Simulation summary

At the r2SCAN meta-GGA level, SrAuGe in P6_3/mmc shows an absolute value of eQV_zz/h at the germanium nucleus of 8.18 MHz and a position of the highest-frequency peak in the germanium NQR spectrum of 1.36 MHz. According to r2SCAN meta-GGA, Sc2AuGe2 in P4/mbm has an absolute value of eQV_zz/h at the germanium nucleus of 58.4 MHz and a position of the highest-frequency peak in the germanium NQR spectrum of 9.73 MHz. According to r2SCAN meta-GGA, Li3CrH2O2 in Cmmm has an absolute value of eQV_zz/h at the oxygen nucleus of 1.78 MHz, a position of the highest-frequency peak in the oxygen NQR spectrum of 0.522 MHz, an EFG tensor eigenvalue Vzz for H of 0.46 ×10²¹ V/m², an asymmetry parameter η of the H EFG tensor of 0.00, an absolute value of eQV_zz/h at the hydrogen nucleus of 0.032 MHz and a position of the highest-frequency peak in the hydrogen NQR spectrum of 0.024 MHz. According to r2SCAN meta-GGA, Zr2MoGa2 in P4/mbm has an absolute value of eQV_zz/h at the molybdenum nucleus of 5.27 MHz, a position of the highest-frequency peak in the molybdenum NQR spectrum of 1.58 MHz, an EFG tensor eigenvalue Vzz for Ga of -4.00 ×10²¹ V/m², an asymmetry parameter η of the Ga EFG tensor of 0.64, an absolute value of eQV_zz/h at the gallium nucleus of 16.5 MHz and a position of the highest-frequency peak in the gallium NQR spectrum of 8.81 MHz. According to r2SCAN meta-GGA, BaAlSi in Pnma has an absolute value of eQV_zz/h at the aluminum nucleus of 4.31 MHz, a position of the highest-frequency peak in the aluminum NQR spectrum of 1.26 MHz, an EFG tensor eigenvalue Vzz for Si of 2.74 ×10²¹ V/m² and an asymmetry parameter η of the Si EFG tensor of 0.40. According to r2SCAN meta-GGA, Hf2ZrN2 in R-3m has an absolute value of eQV_zz/h at the zirconium nucleus of 4.22 MHz, a position of the highest-frequency peak in the zirconium NQR spectrum of 1.26 MHz, an EFG tensor eigenvalue Vzz for N of -0.37 ×10²¹ V/m², an asymmetry parameter η of the N EFG tensor of 0.00, an absolute value of eQV_zz/h at the nitrogen nucleus of 0.181 MHz and a position of the highest-frequency peak in the nitrogen NQR spectrum of 0.136 MHz. At the r2SCAN meta-GGA level, Hf4ZnGaC2 in P-6m2 shows an absolute value of eQV_zz/h at the gallium nucleus of 69.1 MHz, a position of the highest-frequency peak in the gallium NQR spectrum of 34.5 MHz, an EFG tensor eigenvalue Vzz for C of 0.24 ×10²¹ V/m² and an asymmetry parameter η of the C EFG tensor of 0.00. At the r2SCAN meta-GGA level, HfPd14Al in P4/mmm shows an absolute value of eQV_zz/h at the aluminum nucleus of 1.67 MHz and a position of the highest-frequency peak in the aluminum NQR spectrum of 0.500 MHz. According to r2SCAN+rVV10, Zr2GeSiTe2 in P-4m2 has an absolute value of eQV_zz/h at the germanium nucleus of 73.0 MHz, a position of the highest-frequency peak in the germanium NQR spectrum of 12.2 MHz, an EFG tensor eigenvalue Vzz for Si of -6.52 ×10²¹ V/m², an asymmetry parameter η of the Si EFG tensor of 0.00, an EFG tensor eigenvalue Vzz for Te of -2.11 ×10²¹ V/m² and an asymmetry parameter η of the Te EFG tensor of 0.18. According to r2SCAN meta-GGA, Cs2KCo(CN)6 in P2_1/c has an absolute value of eQV_zz/h at the potassium nucleus of 0.684 MHz, a position of the highest-frequency peak in the potassium NQR spectrum of 0.391 MHz, an EFG tensor eigenvalue Vzz for Co of -0.34 ×10²¹ V/m², an asymmetry parameter η of the Co EFG tensor of 0.55, an absolute value of eQV_zz/h at the cobalt nucleus of 3.46 MHz and a position of the highest-frequency peak in the cobalt NQR spectrum of 0.718 MHz. According to r2SCAN+rVV10, LaPdSb in P6_3mc has an absolute value of eQV_zz/h at the palladium nucleus of 211 MHz, a position of the highest-frequency peak in the palladium NQR spectrum of 63.2 MHz, an EFG tensor eigenvalue Vzz for Sb of -7.62 ×10²¹ V/m², an asymmetry parameter η of the Sb EFG tensor of 0.00, an absolute value of eQV_zz/h at the antimony nucleus of 100 MHz and a position of the highest-frequency peak in the antimony NQR spectrum of 30.0 MHz. According to r2SCAN+U, strontium copper oxychloride in I4/mmm has an absolute value of eQV_zz/h at the copper nucleus of 52.6 MHz, a position of the highest-frequency peak in the copper NQR spectrum of 26.3 MHz, an EFG tensor eigenvalue Vzz for O of 10.4 ×10²¹ V/m², an asymmetry parameter η of the O EFG tensor of 0.31, an absolute value of eQV_zz/h at the oxygen nucleus of 6.45 MHz and a position of the highest-frequency peak in the oxygen NQR spectrum of 1.90 MHz.